Ti-Rh-Al compound TiRh2Al5 (space group Cm), uniaxial [001] strain of +1.6%, laterally clamped
functional: DFT (r2SCAN)
DOS within ~0.2 eV of EF: 0.490 states/eV per atom
elastic strain energy: 2.829 meV atom⁻¹
σ_uniaxial (tensile > 0): 3.692 GPa

Hf-Nb-In compound HfNb2In (space group P4/mmm)
functional: hybrid DFT (HSE06)
DOS within ~0.2 eV of EF: 0.706 states/eV per atom

Nb5Te4 (niobium telluride) (space group I4/m), +1% strain applied along the [001] axis
functional: MS-B86bl
DOS within ~0.2 eV of EF: 0.604 states/eV per atom

UPtSb (uranium platinum antimonide) (space group P63/mmc)
functional: DFT (r2SCAN)
remark: doubtful: this method may have relaxed the cell to another structure than the given one
DOS within ~0.2 eV of EF: 1.008 states/eV per atom

Cu-Rh-Pt-Ni compound Cu3Rh2PtNi2 (space group Cm)
functional: HSEsol
DOS within ~0.2 eV of EF: 0.353 states/eV per atom
spin polarisation near the Fermi level: -36.33 %
largest on-site spin moment: 1.178 Bohr magnetons

Ba-Mg-Ga compound BaMg5Ga2 (space group Immm)
functional: rMS-RPBEl
DOS within ~0.2 eV of EF: 0.398 states/eV per atom

CrS (space group P63/mmc)
functional: WC
remark: not the ground state
DOS within ~0.2 eV of EF: 0.730 states/eV per atom
mean carrier speed at the Fermi energy: 3.155 10⁵ m/s
spin polarisation near the Fermi level: -1.74 %
largest on-site spin moment: 2.163 Bohr magnetons
measured: CrS (monoclinic, C2/c): ordered moment = 3.4 μB (for Cr, neutron diffraction)

FePd3Au (space group Cmcm)
functional: hybrid DFT (HSE06)
DOS within ~0.2 eV of EF: 0.314 states/eV per atom
spin polarisation near the Fermi level: -31.55 %
largest on-site spin moment: 3.830 Bohr magnetons

Nb2Mo3N5 (space group P-6m2)
functional: vdW-DF3-opt1
DOS within ~0.2 eV of EF: 0.421 states/eV per atom

Ti-W-Al compound Ti2WAl2 (space group C2/m), at 15 GPa
functional: HSEsol
DOS within ~0.2 eV of EF: 0.453 states/eV per atom

AsB4N2P (space group Pmm2)
functional: vdW-DF-cx
DOS within ~0.2 eV of EF: 0.020 states/eV per atom

Mn-Ir-Co-Sn compound MnIrCoSn (space group F-43m)
functional: DFT (PBEsol)
DOS within ~0.2 eV of EF: 0.279 states/eV per atom
mean carrier speed at the Fermi energy: 5.895 10⁵ m/s
spin polarisation near the Fermi level: 88.44 %
Hill shear modulus: 67.68 GPa
polycrystalline Young's modulus (Hill): 183.1 GPa
elastic tensor component C11: 252.6 GPa

Mn8Ge (manganese germanide) (space group I4/mmm), +1.6% (001) biaxial strain
functional: HSEsol
DOS within ~0.2 eV of EF: 0.530 states/eV per atom
elastic strain energy: 5.614 meV atom⁻¹
average in-plane stress (σxx + σyy)/2 (tensile > 0): 4.897 GPa

CoPtNiSi3 (cobalt platinum nickel silicide) (space group Pmm2), +1% biaxial strain parallel to (100), zero out-of-plane strain
functional: TPSS
DOS within ~0.2 eV of EF: 0.550 states/eV per atom

BaZnIn6 (space group P4/mmm)
functional: DFT (r2SCAN)
DOS within ~0.2 eV of EF: 0.290 states/eV per atom

CrMoN2 (chromium molybdenum nitride) (space group P4/mmm), at 6 GPa
functional: DFT (PBEsol)
DOS within ~0.2 eV of EF: 0.725 states/eV per atom
mean carrier speed at the Fermi energy: 3.882 10⁵ m/s
spin polarisation near the Fermi level: 7.81 %
largest on-site spin moment: 2.201 Bohr magnetons